Simulation summary

phenakite-type lithium selenate | r2SCAN | elastic constant (C11) 77.7 GPa | elastic constant (C12) 43.5 GPa | elastic constant (C13) 28.9 GPa | elastic constant (C33) 104 GPa | elastic constant (C44) 19.1 GPa | elastic constant (C14) 1.5 GPa
MgPd6Al (P4/mmm) | r2SCAN | permittivity at 633 nm (ε1) -6.0 | permittivity at 633 nm (ε2) 23